{"compound": "aluminum(III) oxide (Al2O3)", "space_group": "R-3c, #167", "system": "Au interstitial migration, corundum, q = +1", "method": "r2SCAN meta-GGA", "3D migration energy barrier Em [eV]": 1.22}